First-principles data

Calculations on Cu2SiO3 (No. 36) with r²SCAN (remark: doubtful: it relaxed to a cell whose proportions differ from the given one's by over 8%) yield a directionally averaged hole effective mass (harmonic mean) of 1.856 m_0.

Calculations on AgAuAl2O4 (P-6m2) with SCAN yield a calculated largest gap near E_F of 0.574 eV and a calculated energy gap between occupied and unoccupied states of 0.574 eV.

With rev-vdW-DF2, we obtain for the (10-10) facet of D019 SnTi3 (d_slab = 10.1 Å) a work function φ of 4.46 eV.

Calculations on a neutral Se vacancy (next to 4 Pb and 2 Sn) in Pb2SnS2Se (Pm) (24-atom cell, from the pure elements) with r²SCAN+rVV10 yield an energy of formation of 2.29 eV.

Calculations on neutral Y_{i} in Cu6YO8Cl (No. 225) (periodic cell with 32 atoms) with GGA-PBEsol yield a mean density of states in a window of roughly ±0.4 eV centred on E_F of 0.389 states/eV per atom.

With MACE-MPA-0 (machine-learned potential), we obtain for RhCo4Pt3 (C2/m) a lowest ω_opt(Γ) (< 0 if imaginary) of 60.93 cm^-1.

With HISS, we obtain for the (11-20) surface of In4NP3 (P3m1) (10.0 Å film) a calculated energy band gap of 1.56 eV.

Calculations on Sc2GaAl2N5 (Imm2) with HSE yield a calculated largest gap near E_F of 3.564 eV and a calculated energy gap between occupied and unoccupied states of 3.564 eV.

With rVV10, we obtain for titanium vanadium telluride (Ti3VTe8) (No. 166) a mean density of states in a window of roughly ±0.4 eV centred on E_F of 0.629 states/eV per atom, a degree of spin polarisation around E_F of 24.28 %, a VRH shear modulus G of 12.32 GPa, a Hill-averaged Young's modulus of 32.55 GPa, a C11 of 65.86 GPa and a C12 of 20.30 GPa.

Calculations on a (110)-cut slab of MgYPt2 intermetallic (t ≈ 7 Å, outermost Mg atoms replaced with Al) with optB86b-vdW (remark: doubtful) yield a work function φ of 3.88 eV.

Calculations on the (110) facet of Ag5Cu intermetallic (No. 123) (d_slab = 8.1 Å) with r²SCAN yield a ⟨d_NN⟩ of 2.739 Å, a vertical distance between the film's topmost and bottommost nuclei of 6.184 Å and a smallest interatomic separation of 2.568 Å.

Calculations on neutral Te_{i} in BiSn2Sb3Te8 (No. 8) (periodic cell with 42 atoms) with HSE yield a calculated largest gap near E_F of 0.503 eV and a calculated energy gap between occupied and unoccupied states of 0.503 eV.

Calculations on neutral V_{Cu} in LaCu2Ga3 intermetallic (No. 191) (36-atom supercell, referenced to the pure elements) with GGA-PBEsol yield an energy of formation of 0.42 eV.

With HSE, we obtain for the (100) surface of GaAl4AsSb4 (Imm2) (4.3 Å film) a specific surface energy of 0.50 J m-2.

Calculations on titanium platinum silicide (Ti2PtSi2) (No. 127) with GGA-PBEsol yield a mean density of states in a window of roughly ±0.2 eV centred on E_F of 0.617 states/eV per atom, a VRH shear modulus G of 105.3 GPa, a Hill-averaged Young's modulus of 265.1 GPa, a C11 of 343.3 GPa, a C12 of 131.9 GPa and a C13 of 125.6 GPa.

With GGA-PBEsol, we obtain for the (110) facet of CrPd3Au intermetallic (No. 15) (d_slab = 8.6 Å) (remark: not the ground state) a mean density of states in a window of roughly ±0.2 eV centred on E_F of 1.121 states/eV per atom, a degree of spin polarisation around E_F of 59.56 % and a maximum site-projected spin moment of 3.356 μ_B.